Computed values

According to DFT (r2SCAN), HfZr2O in Pnna, no. 52 has an electrons per atom (filled shells, Hf 5d) of 2.8, a band centre from the Fermi level (filled shells, Hf 5d) of -1.82 eV, an electrons per atom (filled shells, Zr 4d) of 2.9, a band centre from the Fermi level (filled shells, Zr 4d) of -1.71 eV, an electrons per atom (filled shells, O 2p) of 4.8 and a band centre from the Fermi level (filled shells, O 2p) of -7.23 eV.
According to DFT (r2SCAN), NaBa4Al2B8O18Br3 in P4_2nm, no. 102 has an electrons per atom (filled shells, Ba 5p) of 6.0, a band centre from the valence band top (filled shells, Ba 5p) of -11.54 eV, an electrons per atom (filled shells, Al 3p) of 0.7, a band centre from the valence band top (filled shells, Al 3p) of -4.94 eV, an electrons per atom (filled shells, B 2p) of 1.1 and a band centre from the valence band top (filled shells, B 2p) of -6.09 eV.
According to DFT (r2SCAN), TiCrGe in Pnma, no. 62 has an electrons per atom (filled shells, Ti 3d) of 2.9, a band centre from the Fermi level (filled shells, Ti 3d) of -1.65 eV, an electrons per atom (filled shells, Cr 3d) of 5.1, a band centre from the Fermi level (filled shells, Cr 3d) of -2.06 eV, an electrons per atom (filled shells, Ge 4s) of 1.4 and a band centre from the Fermi level (filled shells, Ge 4s) of -9.42 eV.
According to DFT (r2SCAN), MnAu3 in Pmmn, no. 59 has an electrons per atom (filled shells, Mn 3d) of 5.4, a band centre from the Fermi level (filled shells, Mn 3d) of -3.50 eV, an electrons per atom (filled shells, Au 5d) of 9.7 and a band centre from the Fermi level (filled shells, Au 5d) of -4.68 eV.
According to DFT (r2SCAN), Hf2Ni3PdAl2 in P-4m2, no. 115 has an electrons per atom (filled shells, Al 3p) of 2.5 and a band centre from the Fermi level (filled shells, Al 3p) of -3.45 eV.
At the DFT (r2SCAN) level, KTlIrF6 in P-31c, no. 163 shows an electrons per atom (filled shells, K 3p) of 6.0, a band centre from the valence band top (filled shells, K 3p) of -12.26 eV, an electrons per atom (filled shells, Tl 6s) of 1.9, a band centre from the valence band top (filled shells, Tl 6s) of -3.13 eV, an electrons per atom (filled shells, Tl 6p) of 0.3 and a band centre from the valence band top (filled shells, Tl 6p) of -4.64 eV.
According to DFT (r2SCAN), La2Ag2O2TeSe in P4mm, no. 99 has an electrons per atom (filled shells, Ag 4d) of 9.9, a band centre from the valence band top (filled shells, Ag 4d) of -4.09 eV, an electrons per atom (filled shells, La 5d) of 1.3, a band centre from the valence band top (filled shells, La 5d) of -3.65 eV, an electrons per atom (filled shells, La 4f) of 0.2 and a band centre from the valence band top (filled shells, La 4f) of -2.77 eV.
At the r2SCAN+rVV10 level, Fr3KCl4 in Cmmm, no. 65 shows an electrons per atom (filled shells, K 3p) of 6.0, a band centre from the valence band top (filled shells, K 3p) of -11.43 eV, an electrons per atom (filled shells, Cl 3p) of 5.8 and a band centre from the valence band top (filled shells, Cl 3p) of -0.55 eV.
According to r2SCAN+rVV10, Ba3Pd4Sb4 in C2/m has an electrons per atom (filled shells, Ba 5p) of 6.0, a band centre from the Fermi level (filled shells, Ba 5p) of -13.45 eV, an electrons per atom (filled shells, Pd 4d) of 9.5, a band centre from the Fermi level (filled shells, Pd 4d) of -2.92 eV, an electrons per atom (filled shells, Sb 5s) of 1.7 and a band centre from the Fermi level (filled shells, Sb 5s) of -9.49 eV.
According to r2SCAN+rVV10, C10H8Hg2N6S4 in C2/c, no. 15 has an electrons per atom (filled shells, Hg 5d) of 9.9, a band centre from the valence band top (filled shells, Hg 5d) of -5.58 eV, an electrons per atom (filled shells, C 2p) of 2.6, a band centre from the valence band top (filled shells, C 2p) of -4.49 eV, an electrons per atom (filled shells, N 2p) of 3.6 and a band centre from the valence band top (filled shells, N 2p) of -3.24 eV.
According to DFT (r2SCAN), Ag3Cr3TiS8 in Cm has an electrons per atom (filled shells, S 3p) of 4.7 and a band centre from the valence band top (filled shells, S 3p) of -3.20 eV.
According to DFT (r2SCAN), Tl2PbO4 in Fd-3m, no. 227 has an electrons per atom (filled shells, Tl 6s) of 0.8, a band centre from the valence band top (filled shells, Tl 6s) of -5.95 eV, an electrons per atom (filled shells, Tl 6p) of 0.8, a band centre from the valence band top (filled shells, Tl 6p) of -3.59 eV, an electrons per atom (filled shells, Pb 6s) of 1.8 and a band centre from the valence band top (filled shells, Pb 6s) of -6.19 eV.
At the DFT (r2SCAN) level, CaTiPt in P4/nmm, no. 129 shows an electrons per atom (filled shells, Ti 3d) of 3.0, a band centre from the Fermi level (filled shells, Ti 3d) of -2.06 eV, an electrons per atom (filled shells, Pt 5d) of 9.0 and a band centre from the Fermi level (filled shells, Pt 5d) of -4.01 eV.
At the DFT (r2SCAN) level, La2ZnAl3 in P63/mmc shows an electrons per atom (filled shells, Al 3p) of 2.2 and a band centre from the Fermi level (filled shells, Al 3p) of -2.66 eV.
According to DFT (r2SCAN), Ca2ZnAsP in Cmc2_1, no. 36 has an electrons per atom (filled shells, Zn 3d) of 10, a band centre from the valence band top (filled shells, Zn 3d) of -7.12 eV, an electrons per atom (filled shells, As 4s) of 1.8, a band centre from the valence band top (filled shells, As 4s) of -10.39 eV, an electrons per atom (filled shells, As 4p) of 4.9 and a band centre from the valence band top (filled shells, As 4p) of -1.96 eV.
At the DFT (r2SCAN) level, LaRh3C in Pm-3m, no. 221 shows an electrons per atom (filled shells, C 2p) of 3.1 and a band centre from the Fermi level (filled shells, C 2p) of -5.69 eV.